Computed values

r2SCAN+rVV10 run on amorphous B65C25H10 at 1.639 g/cm³ (remark: a learned potential made the glass) finished: Young's modulus = 152.597 GPa, mean coordination = 4.678, mean bond length = 1.714 Å, formation energy = 0.323 eV/atom, pressure = -4.503 GPa
r2SCAN+rVV10 run on melt-quenched amorphous boron-carbon-nitrogen-hydrogen (44 at.% B, 8 at.% C, 30 at.% N and 18 at.% H, mass density 1.921 g cm⁻³) (remark: a learned potential made the glass) finished: Young's modulus = 141.378 GPa, mean coordination = 3.236, mean bond length = 1.503 Å, formation energy = -0.543 eV/atom, pressure = 1.246 GPa
r2SCAN+rVV10 run on amorphous Si38N29H20C13 at 2.526 g/cm³ (remark: a learned potential made the glass) finished: Young's modulus = 182.291 GPa, mean bond length = 1.818 Å, formation energy = -0.511 eV/atom, pressure = -3.542 GPa
r2SCAN+rVV10 run on melt-quenched amorphous B-Si (46 at.% Si, balance B, mass density 2.346 g cm⁻³) (remark: a learned potential made the glass) finished: Young's modulus = 165.370 GPa, mean coordination = 4.913, mean bond length = 2.027 Å, formation energy = 0.309 eV/atom, pressure = -3.430 GPa
r2SCAN+rVV10 run on melt-quenched amorphous B₀.₃₅Si₀.₃₁C₀.₂₅O₀.₀₉ (mass density 2.072 g cm⁻³) (remark: a learned potential made the glass) finished: Young's modulus = 129.193 GPa, mean bond length = 1.847 Å, formation energy = 0.000 eV/atom, pressure = -4.673 GPa
r2SCAN+rVV10 run on amorphous Si68N25H7 at 2.479 g/cm³ (remark: a learned potential made the glass) finished: Young's modulus = 136.067 GPa, mean coordination = 3.716, mean bond length = 2.095 Å, formation energy = -0.272 eV/atom, pressure = -0.293 GPa
r2SCAN+rVV10 run on amorphous B80N15H5 at 2.485 g/cm³ (remark: a learned potential made the glass) finished: Young's modulus = 344.584 GPa, mean coordination = 5.094, mean bond length = 1.724 Å, formation energy = -0.064 eV/atom, pressure = 1.869 GPa
r2SCAN+rVV10 run on melt-quenched amorphous C-Si-N (40 at.% Si and 9 at.% N, balance C, mass density 2.881 g cm⁻³) (remark: a learned potential made the glass) finished: Young's modulus = 292.888 GPa, mean coordination = 3.736, mean bond length = 1.818 Å, formation energy = 0.136 eV/atom, pressure = -0.458 GPa
r2SCAN+rVV10 run on melt-quenched amorphous silicon-carbon-hydrogen (37 at.% Si, 38 at.% C and 25 at.% H, mass density 1.793 g cm⁻³) (remark: a learned potential made the glass) finished: Young's modulus = 95.920 GPa, mean bond length = 1.899 Å, formation energy = 0.101 eV/atom, pressure = -2.226 GPa
r2SCAN+rVV10 run on melt-quenched amorphous silicon-carbon-hydrogen (5 at.% Si, 58 at.% C and 37 at.% H, mass density 2.459 g cm⁻³) (remark: a learned potential made the glass) finished: Young's modulus = 291.658 GPa, mean coordination = 3.732, mean bond length = 1.578 Å, formation energy = 0.283 eV/atom, pressure = 19.450 GPa
r2SCAN+rVV10 run on melt-quenched amorphous silicon-carbon-nitrogen-hydrogen (26 at.% Si, 28 at.% C, 28 at.% N and 18 at.% H, mass density 2.897 g cm⁻³) (remark: a learned potential made the glass) finished: Young's modulus = 268.345 GPa, mean coordination = 3.511, mean bond length = 1.694 Å, formation energy = -0.381 eV/atom, pressure = 9.355 GPa
r2SCAN+rVV10 run on melt-quenched amorphous silicon-nitrogen-hydrogen (30 at.% Si, 39 at.% N and 31 at.% H, mass density 2.412 g cm⁻³) (remark: a learned potential made the glass) finished: Young's modulus = 122.692 GPa, mean bond length = 1.753 Å, formation energy = -0.717 eV/atom, pressure = 2.060 GPa